Within PBEsol, the Σ77 (8-23)[11-2] symmetric tilt grain boundary in CsCl-type RuAl (remark: not checked against measurements) is found to have an interfacial work of separation of 4.02 J m-2.

the reaction SiHCl2* → SiCl2* + H* on Co/Si-terminated CoSi2(110) was studied in harmonic transition-state theory on RPBE//rev-vdW-DF2, where its base-10 logarithm of the forward reaction rate constant in s⁻¹ at 200 °C equals 12.6, its base-10 logarithm of the forward reaction rate constant in s⁻¹ at 300 °C equals 12.8, its base-10 logarithm of the forward reaction rate constant in s⁻¹ at 400 °C equals 12.9 and its log10 kb (s⁻¹ per site, unit coverages) at 300 °C equals 12.9.